crystal & space group & theory & result \\
\hline
CsPaS3 & Pm-3m, no. 221 & r2SCAN+rVV10 & electron density of states mass 7.4 m_e; effective density of conduction states at 300 K 5.1e+20 per cm³; distance to the next conduction band 0.00 eV; hole mass 0.65 m_e; hole density of states mass 3.2 m_e; effective density of valence states at 300 K 1.4e+20 per cm³ \\
Na3Ba2US6 & C2/m, no. 12 & r2SCAN+rVV10 & electron density of states mass 14 m_e; effective density of conduction states at 300 K 1.3e+21 per cm³; distance to the next conduction band of its spin 0.01 eV; hole density of states mass 22 m_e; effective density of valence states at 300 K 2.6e+21 per cm³; distance to the next valence band of its spin 0.46 eV \\
ZnBeSe2 & Cm, no. 8 & r2SCAN & electron density of states mass 0.22 m_e; effective density of conduction states at 300 K 2.7e+18 per cm³; distance to the next conduction band 0.38 eV; hole mass 0.50 m_e; hole density of states mass 0.84 m_e; effective density of valence states at 300 K 1.9e+19 per cm³ \\
Ba6Te3SeS2 & C2/m, no. 12 & r2SCAN+rVV10 & electron density of states mass 1.0 m_e; effective density of conduction states at 300 K 2.6e+19 per cm³; distance to the next conduction band 0.37 eV; hole mass 0.80 m_e; hole density of states mass 1.4 m_e; effective density of valence states at 300 K 4.1e+19 per cm³ \\
Cs2GeI4 & I4/mmm, no. 139 & r2SCAN+rVV10 & electron density of states mass 0.92 m_e; effective density of conduction states at 300 K 2.2e+19 per cm³; distance to the next conduction band 0.00 eV; hole mass 0.14 m_e; hole density of states mass 0.52 m_e; effective density of valence states at 300 K 9.3e+18 per cm³ \\
W3MoTe6Se2 & P-6m2 & r2SCAN+rVV10 & electron density of states mass 1.2 m_e; effective density of conduction states at 300 K 3.3e+19 per cm³; distance to the next conduction band 1.16 eV; hole mass 0.74 m_e; hole density of states mass 1.1 m_e; effective density of valence states at 300 K 3.1e+19 per cm³ \\
La2MgNiO6 & C2/m, no. 12 & r2SCAN+U & electron density of states mass 1.3 m_e; effective density of conduction states at 300 K 3.8e+19 per cm³; distance to the next conduction band 0.77 eV; hole mass 2.8 m_e; hole density of states mass 4.2 m_e; effective density of valence states at 300 K 2.1e+20 per cm³ \\
NbOI3 & C2, no. 5 & r2SCAN+rVV10 & electron density of states mass 7.9 m_e; effective density of conduction states at 300 K 5.6e+20 per cm³; distance to the next conduction band 0.13 eV; hole mass 1.0 m_e; hole density of states mass 3.1 m_e; effective density of valence states at 300 K 1.4e+20 per cm³ \\
VF5 & Pnma, no. 62 & r2SCAN+rVV10 & electron density of states mass 9.5 m_e; effective density of conduction states at 300 K 7.3e+20 per cm³; distance to the next conduction band 0.00 eV; hole mass 17 m_e; hole density of states mass 18 m_e; effective density of valence states at 300 K 1.8e+21 per cm³ \\
BaAg2HfS4 & I222 & r2SCAN+rVV10 & electron density of states mass 1.6 m_e; effective density of conduction states at 300 K 5e+19 per cm³; distance to the next conduction band 0.38 eV; hole mass 0.44 m_e; hole density of states mass 0.44 m_e; effective density of valence states at 300 K 7.2e+18 per cm³ \\
C10H12N2 & Cc, no. 9 & r2SCAN+rVV10 & electron density of states mass 11 m_e; effective density of conduction states at 300 K 8.8e+20 per cm³; distance to the next conduction band 0.00 eV; hole mass 4.7 m_e; hole density of states mass 8.6 m_e; effective density of valence states at 300 K 6.4e+20 per cm³ \\
Rb2CrSnCl6 & C2/m & r2SCAN+U+rVV10 & electron density of states mass 8.0 m_e; effective density of conduction states at 300 K 5.7e+20 per cm³; distance to the next conduction band of its spin 1.23 eV; hole mass 1.8 m_e; hole density of states mass 1.7 m_e; effective density of valence states at 300 K 5.7e+19 per cm³ \\